Calculated properties

MgRu5 in Pm, monoclinic / r²SCAN / net magnetization 0.00 μB/atom
MgMn2Rh2P4 in P21/m / r2SCAN+rVV10 / net magnetization 0.34 μB/atom
Y3S5 in P21/m / r2SCAN+rVV10 / net magnetization 0.00 μB/atom
Sr4SiSe2 in Pmmn / r²SCAN / net magnetization 0.00 μB/atom
Mn2Co4Ga in P2_1/m, monoclinic / r²SCAN / net magnetization 1.96 μB/atom
Y2ScH6 in Immm, orthorhombic / r²SCAN / net magnetization 0.00 μB/atom
Sc5C2 in C2/m, monoclinic / r²SCAN / net magnetization 0.00 μB/atom
ScIn3Se6 in I4_1/amd, tetragonal / r2SCAN+rVV10 / net magnetization 0.00 μB/atom
Ti8C5 in R-3m, rhombohedral / r²SCAN / net magnetization 0.00 μB/atom
copper(II) metasilicate in P-1, triclinic / r2SCAN+U+rVV10 (remark: the magnetic order is undecided) / net magnetization 0.00 μB/atom
ScIn2N3 in Pc, monoclinic / r²SCAN / net magnetization 0.00 μB/atom
Cu2AuGe in P2_1/m, monoclinic / r²SCAN / net magnetization 0.00 μB/atom
MnInMoO4 in Imma, orthorhombic / r2SCAN+U / net magnetization 0.00 μB/atom
BaLa5Ga3 in Pnma, orthorhombic / r²SCAN (remark: the magnetic order is undecided) / net magnetization 0.22 μB/atom
Fe4CoPd3Al8 in I4/mmm / r2SCAN+rVV10 / net magnetization 0.16 μB/atom
ZnTa2N4 in P6_3mc, hexagonal / r²SCAN / net magnetization 0.00 μB/atom
Y2TaTe5 in P-1, triclinic / r2SCAN+rVV10 (remark: the magnetic order is undecided) / net magnetization 0.04 μB/atom
CaPd5C3 in P-3, trigonal / r²SCAN / net magnetization 0.00 μB/atom
Na3FeAs2 in Ibam, orthorhombic / r²SCAN / net magnetization 0.00 μB/atom
BaZnTi2N4 in Pc / r²SCAN / net magnetization 0.00 μB/atom
Ba2Ga2Se5 in C2/c, monoclinic / r²SCAN / net magnetization 0.00 μB/atom
BeMnAlBO6 in P2_1/c, monoclinic / HSE / net magnetization 0.00 μB/atom
CaNF in P2/m / r²SCAN / net magnetization 0.00 μB/atom
In2MoO6 in P2/c, monoclinic / r²SCAN / net magnetization 0.00 μB/atom
pentavanadium trisilicide in I4/mcm, tetragonal / r²SCAN / net magnetization 0.00 μB/atom
SnP2S7 in C2, monoclinic / r2SCAN+rVV10 / net magnetization 0.00 μB/atom
Y2Cr2S5 in Pnma, orthorhombic / r2SCAN+rVV10 / net magnetization 0.00 μB/atom
Mg4Mn3Ga3Ge2 in P-6m2, hexagonal / r²SCAN / net magnetization 0.00 μB/atom
Mn2Ni3Ga in P-3m1, trigonal / r²SCAN (remark: the magnetic order is undecided) / net magnetization 0.68 μB/atom
ScZrN in Imma, orthorhombic / r²SCAN / net magnetization 0.00 μB/atom
indium sesquitelluride in Imm2, orthorhombic / r2SCAN+rVV10 / net magnetization 0.00 μB/atom
CdI2Cl3 in P-1, triclinic / r2SCAN+rVV10 / net magnetization 0.00 μB/atom